Bi2Nb9S16 (Cm) (close pair) was studied in rMS-RPBEl, where its near-Fermi-level density of states (DOS, window half-width ≈ 0.4 eV) equals 0.465 states/eV per atom. A neutral magnesium antisite on the calcium site (Mg_Ca) in Zn4MgCa2Ge3 (P-4m2) (30-atom cell) was studied in DFT-HSE06, where its near-Fermi-level density of states (DOS, window half-width ≈ 0.4 eV) equals 0.174 states/eV per atom. Nb24Al27Co (R-3m) was studied in DFT (LDA), where its near-Fermi-level density of states (DOS, window half-width ≈ 0.4 eV) equals 0.587 states/eV per atom. Within SOGGA, a cadmium atom occupying a manganese lattice site (Cd_Mn) in NiMnBaP2 (I-4m2) (1 in 5) is found to have a near-Fermi-level density of states (DOS, window half-width ≈ 0.4 eV) of 0.673 states/eV per atom.